First-principles data

## HfO2, recoiling Hf atom, monoclinic baddeleyite structure, axes a < b < c, β = 99°, bonded to 7 O, 192-atom cell at 0 K, kicked about 3° off [010], 38° from pointing at a bonded neighbour, on a line that passes 1.3 Å from the O atom 1.6 Å ahead, one trajectory after a recoil of 42.8 eV
r2SCAN molecular dynamics results
elapsed time t at peak PE: 115.0 fs
displacement of the primary knock-on atom from its lattice site at maximum potential energy: 3.71 angstrom
minimum Hf–Hf distance reached in the cell: 2.17 angstrom
minimum Hf–O distance reached in the cell: 1.66 angstrom
minimum O–O distance reached in the cell: 1.99 angstrom

## InGaAs2, recoiling As atom, CuAu-ordered zinc blende structure, bonded to 2 Ga and 2 In, 144-atom cell at 0 K, kicked along [0.53 -1 -0.79], 57° from pointing at a bonded neighbour, on a line that passes 1.5 Å from the In atom 4.7 Å ahead, one trajectory after a recoil of 11.9 eV
r2SCAN molecular dynamics results
elapsed time t at peak PE: 158.4 fs
displacement of the primary knock-on atom from its lattice site at maximum potential energy: 4.54 angstrom
minimum As–As distance reached in the cell: 2.14 angstrom
minimum As–Ga distance reached in the cell: 2.25 angstrom
minimum As–In distance reached in the cell: 2.28 angstrom
minimum Ga–Ga distance reached in the cell: 3.54 angstrom

## WS2, recoiling W atom, 2H polytype, bonded to 6 S, 150-atom cell at 0 K, at r2SCAN+rVV10's lattice, kicked along [-1 0.52 0.48 0.11], 36° from pointing at a bonded neighbour, on a line that passes 0.9 Å from the W atom 3.0 Å ahead, one trajectory after a recoil of 35.7 eV
r2SCAN molecular dynamics results
elapsed time t at peak PE: 153.1 fs
displacement of the primary knock-on atom from its lattice site at maximum potential energy: 3.30 angstrom
minimum S–S distance reached in the cell: 1.95 angstrom
minimum S–W distance reached in the cell: 1.83 angstrom
minimum W–W distance reached in the cell: 1.83 angstrom

## Sb2Te3, recoiling Te atom, tetradymite structure, bonded to 3 Sb, 140-atom cell at 0 K, at r2SCAN+rVV10's lattice, kicked about 3° off the line of one of its bonds, towards that neighbour, 3° from pointing at a bonded neighbour, 53° from the c axis, on a line that passes 0.2 Å from the Sb atom 3.0 Å ahead, one trajectory after a recoil of 35.7 eV
r2SCAN molecular dynamics results
elapsed time t at peak PE: 97.3 fs
displacement of the primary knock-on atom from its lattice site at maximum potential energy: 1.39 angstrom
minimum Sb–Sb distance reached in the cell: 2.65 angstrom
minimum Sb–Te distance reached in the cell: 1.76 angstrom
minimum Te–Te distance reached in the cell: 2.04 angstrom